Calculated properties

Task: estimate the r2SCAN result for tetragonal K2GeCl6 in I4/m.
Answer: volume 26.1 Å³ per atom

Q: What does HISS give for orthorhombic RuW2Ta3 in Cmm2?
A: The volume is 16.3 Å³ per atom.